Computed values

SnSi7(100) surface in P-43m; DFT-r2SCAN (remark: may be polar); surface energy 1.3 J/m²